According to HSE06, an yttrium-on-zirconium substitution adjacent to an oxygen vacancy defect in HfZrO4 in Pc (O site, CN = 1 Hf + 2 Zr, ⟨d⟩ = 2.11 Å, M = 0 μB (q = +1) and 1 μB (q = 0)) has a configuration-coordinate difference ΔQ between the q = +1 and q = 0 equilibrium geometries of 3.05 amu^½ Å and a maximum atomic displacement between charge states +1 and 0 of 0.24 Å.

At the r²SCAN ΔSCF on r²SCAN+rVV10 geometries level, a surface Ta atom (bonded to 10 Ta, and to N of the adsorbate; 0.3 Å above the adsorbate-free surface's top heavy atom) beside intact adsorbed SiMe3(NMe2) on bare (110)-oriented tantalum surface (surface concentration Γ = 0.81 nm⁻²) (remark: its lab check passed, but had no case like this) shows a binding energy of the Ta 4f7/2 photoemission line (zero at the Fermi level, calibrated using one measured line) of 22.30 eV, a Ta 4f7/2 binding energy shift relative to the substrate peak of 0.74 eV, an initial-state contribution to the substrate-referenced tantalum 4f7/2 binding-energy shift of 0.86 eV and a screening component of the substrate-referenced tantalum 4f7/2 binding-energy shift of -0.12 eV.

At the r2SCAN level, O on S's site next to interstitial H in 2H-MoS2 in P63/mmc (2H polytype, at the measured lattice, charge 0, Cs symmetry, local vibrational mode: the 4th highest of 4) (remark: may lie within the host's longitudinal optical band) shows a harmonic vibrational wavenumber of 495 cm⁻¹, a harmonic vibrational frequency of the deuterated defect (H → D) of 489 cm⁻¹ and a harmonic vibrational frequency with ¹⁸O substituted for ¹⁶O at the defect O atom of 481 cm⁻¹.

At the r²SCAN molecular dynamics level, the recoil ejection of SiF from the surface of HF-modified Si(100) (1.7 HF nm⁻² added to the bare p(2×2) buckled-dimer surface) (8.453 eV center-of-mass recoil of SiF along the outward normal, with its Si atom 1.50 Å below the highest atom and 3 Si-Si bonds to the substrate, cell area 1.18 nm², T = 0 K, one trajectory) shows an increase in potential energy at t = 8.8 fs of 0.94 eV, an increase in potential energy at t = 19.3 fs of 2.89 eV, an increase in potential energy at t = 31.3 fs of 4.51 eV, an increase in potential energy at t = 44.8 fs of 5.12 eV, an increase in potential energy at t = 61.3 fs of 5.45 eV and an increase in potential energy at t = 79.3 fs of 6.03 eV.

At the r²SCAN+rVV10 on rescaled rev-vdW-DF2 geometries level, the Si-terminated ZrSi2(021) slab with one Ta atom substituted for Si in its uppermost atomic plane (lattice constants c < a < b) (remark: the same calculation in rev-vdW-DF2 missed its lab check on pure metals) shows a reaction energy ΔE for host + Ta(s) → Ta-substituted host + Si(s) of 3.02 eV and an E_segr from a like site at 5.6 Å depth to this site (negative if exothermic) of 1.11 eV.

At the rev-vdW-DF2 level, the surface reaction Al(CH3)2Cl* → Al(CH3)2* + Cl* over Al-terminated Al3Ti(110) with a preadsorbed Cl density of 10.0 per nm² (1.4 nm² of surface per periodic cell) (remark: this method missed its lab check on clean surfaces' barriers; the surface itself rearranges; counts from the reactant's rearranged layer; may include a further rebuilding of the surface) shows a transition-state energy relative to the gas-phase reactant of 2.45 eV.

At the RPBE//rev-vdW-DF2 level, the elementary step CH3CH(CH3)NH2* + * → CH3CH(CH3)NH* + H* on Ni2Al3(10-11) with Al termination shows a forward activation barrier from the adsorbed reactant of 0.89 eV and a transition-state energy relative to the gas-phase reactant of 0.18 eV.

According to RPBE on r²SCAN geometries, the recoil ejection of MoBr from the surface of initially adsorbate-free Mo(110) slab with Br added at an areal density of 3.6 nm⁻² (kick along the outward normal to the group MoBr as a whole with ligands that it shared with its neighbours, which has 10 Mo-Mo and 2 Br-Mo bonds to the surface and whose Mo lies 2.07 Å below the highest atom, 0.84 nm² cell at 0 K) (remark: the same calculation in r2SCAN missed its lab check on differences between elements' cohesive energies) has an unrelaxed binding energy of MoBr (cost of removal as a neutral unit, all atoms fixed) of 7.57 eV.

At the ωB97M-V//r²SCAN+rVV10 level, O2 on the α-Al2O3(1-102) facet, hydroxylated with 4.1 terminal and 4.1 bridging OH per nm² (non-dissociative adsorption, θ = 0.82 nm⁻²) (remark: not checked against measurements) shows an adsorption energy, negative when adsorption is favourable of -0.21 eV.

At the r²SCAN-D4//ωB97X-D3(BJ) level, the gas-phase dissociation Co(C2Me2)(CO)2(NO) → Co(C2Me2)(CO)(NO) + CO (C2Me2: 2-butyne) (remark: not checked against measurements) shows a bond dissociation energy at 0 K of 0.97 eV.

At the r2SCAN level, an NbOI2-type monolayer of NbOClBr (Cl above, Br below) (relaxed from a polar start) (remark: not checked against measurements) shows a mean effective charge of a metal cation over its polar off-centre shift of 9.7 e.

At the PBEsol with a finer k-mesh on r²SCAN+rVV10 geometries level, a shorted capacitor of wurtzite ZnO (0001) between Ta(110) electrodes (8 cation planes thick, bcc Ta strained to fit the film, single domain) (remark: the same calculation in r2SCAN+rVV10 missed its lab check; an electrode reconstructed; an interface reacted; a band edge is near the Fermi level in r2SCAN+rVV10, so carriers may spill into the film; includes any change in the interface's bonding) shows a Φ_n(P away from electrode) − Φ_n(P toward electrode) of -0.59 eV.

According to optB88-vdW//rev-vdW-DF2, the reaction Ir(CH2CHCH2)3* → Ir(CH2CHCH2)2* + CH2CHCH2* on Ir(211) precovered with 5.5 H per nm² (1.82 nm² cell) (remark: the same calculation in rev-vdW-DF2 missed its lab check on clean surfaces' barriers; any barrier to entering the layer is left out) has a transition-state energy relative to the gas-phase reactant of -3.13 eV.

According to rev-vdW-DF2 + harmonic transition-state theory, out-diffusion of fluorine at the (111) face of palladium (θ = 1.7 F atoms nm⁻², segregation from the preferred site 2.15–4.3 Å deep to the preferred surface site) (remark: not checked against measurements; a host atom moved far off its site; the saddle leads to a state with a displaced host atom) has a log₁₀(k/s⁻¹) at 200 °C of 3.9, a log₁₀(k/s⁻¹) at 300 °C of 5.4 and a log₁₀(k/s⁻¹) at 400 °C of 6.4.

At the HSE06 level, a germanium-on-yttrium substitution adjacent to a silicon-on-yttrium substitution in C-type Y2O3 (most stable geometry for each charge state) (remark: its two charges lie on unlike sites or axes; not checked against measurements) shows a (0/-2) charge transition level above the VBM at -1.5% hydrostatic volume change of 5.045 eV, a (0/-2) charge transition level above the VBM at +1.5% hydrostatic volume change of 4.867 eV, a charge transition level ε(0/-2) relative to the VBM at -2% biaxial strain in the (001) plane, most favorable defect orientation of 5.085 eV, a charge transition level ε(0/-2) relative to the VBM at +2% biaxial strain in the (001) plane, most favorable defect orientation of 4.797 eV, a Fermi level above E_V at which the stable charge state changes between 0 and -2, for the lowest-energy defect orientation at -1% strain under uniaxial stress along [110] of 4.955 eV and a Fermi level above E_V at which the stable charge state changes between 0 and -2, for the lowest-energy defect orientation at +1% strain under uniaxial stress along [110] of 4.892 eV.

At the PBEsol level, the band of the symmetric C-H stretch of CH3 bonded to N (2 modes per cell) at the reacting site after the step SiMe3(NMe2) → SiMe3* + NMe2* on Ag(111) with no preadsorbed species (cell covering 1.2 square nanometres) (remark: not checked against measurements; the product may have lower forms) shows a surface-normal component of the infrared intensity per cell of 17 km/mol.